When Ba3MgIr2O9 [P63/mmc] is calculated with HSE, the calculated E_g (direct) is 1.09 eV.